Simulation summary

PBE run on MnP-type PdSi (010), 3.5 Å slab finished: work function = 4.54 eV
PBE run on Si (001), 5.5-Å-thick slab passivated with hydrogen finished: distance between the film's outermost nuclei other than H = 4.048 Å, shortest distance between two atoms other than H = 2.355 Å
r2SCAN run on GeSi5 (100) (Imm2), 5.8-Å-thick slab passivated with hydrogen finished: distance between the film's outermost nuclei other than H = 3.864 Å, shortest distance between two atoms other than H = 2.342 Å
rev-vdW-DF2 run on ZrTi2SnS8 (P2) finished: energy of formation = -1.23 eV per atom
PBEsol run on In2GaAlSbAs3 (Cm) finished: density = 5.189 g/cm³, mean distance to the nearest neighbour = 2.546 Å, lattice constant a = 14.10 Å, lattice constant b = 4.230 Å, lattice constant c = 7.332 Å, β of the conventional cell = 100.0 °
MS2 run on PbGe (F-43m) finished: density of states within about 0.4 eV of the Fermi level = 0.168 states/eV per atom
PBE run on Zn2SeTe (Pmn21), (100) surface, 6.2 Å film finished: ionization potential = 5.52 eV
PBE run on MnAs (100) (Pnma), 5.4 Å slab finished: density of states within about 0.2 eV of the Fermi level = 0.663 states/eV per atom, spin polarisation near the Fermi level = -5.59 %, largest spin moment on one atom = 3.326 μB